1. chalcopyrite CdGeAs<sub>2</sub>, Mn dopant on a Cd site (Mn<sub>Cd</sub>), 1 in every 8 substituted: vdW-DF2 computed gap between filled and empty levels 0.000 eV
2. Mg<sub>6</sub>CdZnS<sub>8</sub> [P4/mmm], Bi dopant on a S site (Bi<sub>S</sub>) (next to 6 Mg), 1 in every 16 substituted: DFT-LDA computed gap between filled and empty levels 0.000 eV